Simulation summary

Crystal  Space group  Case  Functional  Median phonon mean free path for heat conduction [nm]  Median velocity of the phonons responsible for heat conduction [km/s]  κ-weighted median phonon relaxation time [ps]
double perovskite LiNd₂OsO₆  -  temp. 600 K  r2SCAN  15  2.6  4.4
BaSr₂Bi₂  P3̄m1, trigonal  temp. 300 K  r2SCAN+rVV10  25  1.7  13